Simulation summary

formula & symmetry & system & theory & remark & result \\
\hline
substrate-free HfO$_{2}$ film with a thickness of 8 cation layers, cut parallel to the (011) plane of the polar Pca21 crystal & - & polar along c, peroxide formed by adding 1 O to each face of the 37 Å² cell & r2SCAN+rVV10 & not checked against measurements; includes the effect of the field from its faces' net charge; it may have no barrier to the lower form; only metastable & excess energy per surface area (mean of both faces, relative to the crystal and free O2 at 0 K) 2.153 J/m²; energy relative to the bulk monoclinic (P21/c) phase and free O2 at 0 K 668.6 meV per cation; energy above the lowest structure found for this film 100 meV per cation \\
amorphous InGaZnO4 & - & O atom (bonded to 2 Ga and 2 Zn; 3.17 Å from the defect) at an O vacancy holding one H (charge -1; as H on metal; the missing O was bonded to 1 In and 3 Ga; nearest metals Ga at 2.0 Å, Ga at 2.2 Å, Ga at 2.5 Å, In at 2.5 Å and In at 2.9 Å) & DFT-r2SCAN & such values missed their lab check; a learned potential made the glass; metals trap two of the electrons, and in HSE06 such forms are almost never as stable as charge +1 & quadrupole coupling C_Q of ¹⁷O -4.16 MHz; field-gradient asymmetry η 0.48 \\
ZB InAs & - & lithium-on-indium substitution (LiIn) & r2SCAN+rVV10 & - & distance from the Li atom to its nearest neighbour, As (charge -2) 2.45 Å; displacement of the Li atom from the lattice site (charge -2) 0.15 Å \\
cyclo[CH2CH2CH2CHCH] adsorbed on Al/Rh-terminated RhAl(110) & - & - & rev-vdW-DF2 & - & shortest bond from adsorbate C to surface Rh 2.27 Å; longest C-C bond length within the adsorbate 1.53 Å \\
gas-phase ligand exchange between MoO$_{2}$Br$_{2}$ and BCl$_{3}$ to form MoO$_{2}$BrCl and BBrCl$_{2}$ & - & - & ωB97M-V//ωB97X-D3(BJ) & not checked against measurements & transition-state enthalpy at 298 K (relative to the separated reactants, singlet path, step 1 of 2) 36.8 kJ/mol \\
Rh & Fm-3m & free-standing 1.71 nm thick (100) film, 9 atomic layers & RPBE on rescaled r2SCAN geometries & this method missed its lab check on elements' work functions & work function 4.88 eV \\
amorphous 1:1:2 indium-gallium-zinc oxide & - & O atom (bonded to 1 In and 3 Zn; 3.89 Å from the defect) at interstitial H (charge +1; as a hydroxyl; nearest metals Zn at 2.3 Å, In at 2.6 Å, In at 2.8 Å, Ga at 2.8 Å and Zn at 3.3 Å) & HSE06 on r2SCAN geometries & such values missed their lab check; a learned potential made the glass & quadrupole coupling C_Q of ¹⁷O 4.29 MHz \\
beta-Ga$_{2}$O$_{3}$ & - & nitrogen-on-oxygen substitution (NO), O_3c site (two Ga_tet neighbors), charge 0, 1 unpaired spin, 1E20 defects/cc, directional avg. & PBEsol (partly with r2SCAN force constants) + T-matrix and Boltzmann transport & the same calculation in r2SCAN missed its lab check; leaves out scattering by the defect's spin or reorientation & lattice thermal conductivity at 200 K 27.4 W/(m K); lattice thermal conductivity at 400 K 11.9 W/(m K); lattice thermal conductivity at 600 K 7.72 W/(m K) \\
gaseous CF3CF=CH2⁻ & - & doublet, anion of: 2,3,3,3-tetrafluoropropene & ωB97X-D3(BJ) & the ion is at best metastable & zero-point energy 1.213 eV \\
a 3-atom Ru cluster on bare TiN(100) & - & unreacted with the surface & DFT-PBEsol & the same calculation in r2SCAN+rVV10 missed its lab check & energy of the heaped or upright form less the flat-lying form 1.07 eV \\
Ti$_{2}$AlN & P6$_{3}$/mmc, no. 194 & Cu$_\text{i}$ diffusion & DFT-r2SCAN & - & magnetic moment of Cu (at the transition state) 0.0 μB; relaxation volume (at the transition state) 9.9 Å³; shortest Cu-Al distance (at the transition state) 2.17 Å; shortest Cu-Ti distance (at the transition state) 2.50 Å \\
phosphorus at the coincidence-lattice interface of rhodium (111) with the nitrogen-terminated (0001) face of WC-type TaN & - & interfacial solute density of one atom per 1.00 nm², 16:13 surface cells in coincidence at 13.9°, TaN side strained by 1.5% and 1.5% & RPBE & not checked against measurements; an idealized interface, with no sites tried inside the TaN & segregation energy from a substitutional site in bulk Rh (negative if bound) (most stable site) -1.09 eV \\
glassy La$_{2}$Si$_{2}$O$_{7}$ & - & reaction Si-O + H2O → Si-OH + H-O of one molecule with one Si-O bond, at one 1.59 Å bond of the attacked SiO4 unit, selected for low transition-state energy, the leaving O bound to 1 Si and 2 La at 105° and 141° from the bond & rev-vdW-DF2 on r2SCAN+rVV10 geometries & the same calculation in r2SCAN+rVV10 missed its lab check on reaction energies; a learned potential made the glass; other bonds change too; the search is unsure in glasses with a metal; the attacked bond doesn't fully break & reaction energy (from the free gas and the empty glass, negative if favourable) -0.28 eV \\
amorphous organosilicate dielectric (SiCOH) containing one -CH3 group per silicon atom (simulated as Si$_{22}$C$_{22}$O$_{33}$H$_{66}$) & - & reaction Si-CH3 + H2O → Si-OH + CH4 of one molecule with one Si-CH3 bond, at one 1.84 Å Si–C linkage selected for a low-energy saddle point, target Si bonded to 3 O and 1 C, leaving C to 3 H and 1 Si, with Si–C–X angles of 111°, 111° and 112° & PBE0-D3(BJ) on r2SCAN+rVV10 geometries & the glass is a bond-switching model & computed gap of the cell at Γ (before the molecule comes) 7.60 eV; computed gap of the cell at Γ (with the molecule beside it, before it reacts) 7.68 eV; computed gap of the cell at Γ (at the transition state) 6.78 eV; computed gap of the cell at Γ (in the product) 7.65 eV \\
MoCl$_{5}$ adsorbed on the clean m-ZrO$_{2}$(-111) surface & - & coverage 0.75 per nm², reacted: split into MoCl4 (on O and Zr) and Cl (on Zr), 1 Mo-Cl bond opened & r2SCAN+rVV10 & not checked against measurements; other products may be lower & reactive adsorption energy from the gas (negative if exothermic) -3.79 eV \\
5-layer stack of WSe2 in AbA BcB CaC BcB CbC stacking & - & stacking order: bottom → top, anions: uppercase & optB86b-vdW & not checked against measurements & valence band maximum relative to the vacuum above -5.030 eV; conduction band minimum relative to the vacuum above -3.956 eV \\